First-principles data

model 2 of the a-SiO2/a-InGaZnO4 interface with a nearby oxygen vacancy, in the amorphous InGaZnO4, 0.5 Å away from interface 2; HISS (remark: one site in one model; one charge is only metastable; the defect moves or rebonds away from this site; a lower structure may be missing; the same calculation in HSE06 missed its lab check); thermodynamic transition level ε(+2/+1) relative to the valence band maximum of amorphous InGaZnO4: 5.05 eV
O vacancy with added SH near the a-Al2O3/a-InGaZnO4 interface, in the amorphous Al2O3, 0.6 Å away from interface 1; HISS (remark: one site in one model; a metastable level in HSE06; the passivant doesn't stay bonded at the defect; includes a wider rearrangement of the stack; the same calculation in HSE06 missed its lab check); thermodynamic transition level ε(+2/+1) relative to the valence band maximum of amorphous InGaZnO4: 1.31 eV